DFT results

rev-vdW-DF2 run on PCH3(ads) on Cu(111) finished: shortest bond from adsorbate P to surface Cu = 2.20 Å, C-H bond length within the adsorbate = 1.10 Å, C-P bond length within the adsorbate = 1.84 Å